Calculated properties

GFN1-xTB (tight binding) gives Mo1 S4 W1 in R3m, No. 160 (under uniaxial strain of +3% in the [11-20] direction) (remark: doubtful: it relaxed to a cell whose proportions differ from the given one's by over 8%) a directionally averaged hole effective mass (harmonic mean) of 0.623 m_0, an E_strain of 7.344 meV per atom and a tension-positive uniaxial stress of 4.446 GPa.
DFT-r2SCAN predicts that Ge9Si in I-4m2 has a directionally averaged hole effective mass (harmonic mean) of 0.074 m_0.
RPBE+D3 predicts that Al2 As1 P1 in Cm, No. 8 has a directionally averaged hole effective mass (harmonic mean) of 0.302 m_0.
DFT-PBE gives Ba1 Hf2 O6 Sr1 in Pmm2, No. 25 ((100) in-plane biaxial strain of +1%) (remark: doubtful) a directionally averaged hole effective mass (harmonic mean) of 1.295 m_0.
PBE+D3(BJ) gives Ag1 Cl4 Sb1 in C2/m, No. 12 ((100) in-plane biaxial strain of +2%) (remark: doubtful) a directionally averaged hole effective mass (harmonic mean) of 2.241 m_0.
DFT-PBE predicts that monoclinic ZrO2 in P21/c (+1.2% shear strain between [010] and [001]) (remark: doubtful: the differences between the cells may be largely numerical noise or rounding) has a directionally averaged hole effective mass (harmonic mean) of 2.507 m_0.
PBE+D3(BJ) predicts that Mo3 S3 Se5 W1 in P3m1, No. 156 (+3% biaxial strain in (0001), no Poisson relaxation) has a directionally averaged hole effective mass (harmonic mean) of 0.876 m_0, an E_strain of 24.73 meV per atom and a mean in-plane stress σ_∥ (positive = tensile) of 6.732 GPa.
vdW-DF-cx gives NaZnCO3F in P-6m2 (at 2 GPa) (remark: doubtful) a directionally averaged hole effective mass (harmonic mean) of 2.503 m_0.
PBE+U gives Ge1 Mg2 O6 Ti1 in R3, No. 146 ((10-10) in-plane biaxial strain of -0.8%) (remark: doubtful) a directionally averaged hole effective mass (harmonic mean) of 1.764 m_0.
mBJ predicts that Al2 O6 Sr1 Ti1 in I-42m, No. 121 has a directionally averaged hole effective mass (harmonic mean) of 1.298 m_0.
vdW-DF-cx predicts that La1 O7 Sc1 Si2 in C2, No. 5 (remark: doubtful) has a directionally averaged hole effective mass (harmonic mean) of 2.012 m_0.
DFT (LDA) gives tetragonal strontium magnesium tungstate (under uniaxial strain of -1% in the [001] direction) (remark: doubtful) a directionally averaged hole effective mass (harmonic mean) of 1.844 m_0.
DFT (LDA) predicts that Cd1 Mg2 S4 Zn1 in Pm, No. 6 has a directionally averaged hole effective mass (harmonic mean) of 0.427 m_0.
DFT-PBE predicts that O10 Sn3 Zr2 in Cmmm, No. 65 has a directionally averaged hole effective mass (harmonic mean) of 1.819 m_0, an isotropic shear modulus μ (Hill approximation) of 87.13 GPa and a polycrystalline Young's modulus (Hill) of 225.2 GPa.
DFT-PBEsol gives hafnium(IV) silicate (HfSiO4) in F-43m, No. 216 (remark: doubtful) a directionally averaged hole effective mass (harmonic mean) of 1.929 m_0.
revTPSS predicts that a nanosheet of gallium monotelluride (GaTe) (+2.4% in-plane biaxial strain) has a directionally averaged hole effective mass (harmonic mean) of 1.283 m_0, an E_strain of 8.220 meV per atom and a mean in-plane 2D stress (positive = tensile) of 1.527 N/m.